| Crystal | Functional | Remark | ΔZPVE on adsorption [eV] | q_Bader(ads) [e] | ΔΦ upon adsorption (1 adsorbate per 1.11 nm²) [eV] | Maximum harmonic vibrational wavenumber of the adsorbate [cm-1] |
|---|---|---|---|---|---|---|
| BH2Br adsorbed on Mo(321) | rev-vdW-DF2 | some starts fell apart, so it may be short-lived | 0.01 | -0.86 | -0.05 | 2035 |